DFT results

## Ca₂NiPtGa [Cm]
r²SCAN-L results
near-Fermi-level density of states (DOS, window half-width ≈ 0.4 eV): 0.512 states/eV per atom
alloy formation enthalpy from the Immm parent compounds Ca₂Ni₂Ga and Ca₂Pt₂Ga: -16.64 meV per atom

## D022 NbAl₃
PBEsol+SOC results
near-Fermi-level density of states (DOS, window half-width ≈ 0.4 eV): 0.176 states/eV per atom

## MoWNi8 [P4/m]
PBEsol results
near-Fermi-level density of states (DOS, window half-width ≈ 0.4 eV): 1.025 states/eV per atom
GH: 103.1 GPa
VRH-averaged elastic modulus E: 272.9 GPa
max. Γ phonon freq. (computed cell): 281.9 cm-1
alloy formation enthalpy from the I4/m parent compounds MoNi₄ and WNi₄: 0.155 meV per atom
VRH Poisson's ratio: 0.324

## HfZrSn₂Te₈ [I4̄m2]
PBEsol results
near-Fermi-level density of states (DOS, window half-width ≈ 0.4 eV): 0.390 states/eV per atom